Simulation summary

With TASK, we obtain for an O vacancy near the interface of amorphous Al2O3 on bixbyite In2O3(001) (0.0 Å into the amorphous Al2O3 from interface 2, at a site bonded to 2 Al + 2 In) (remark: one site in one model; a metastable level in HSE06; the defect moves or rebonds away from this site; a nearby site is lower; a lower state of another sort isn't counted; not converged with the cell's size; the same calculation in HSE06 missed its lab check) a transition level above valence band of bixbyite In2O3 (+1/0) of 1.73 eV.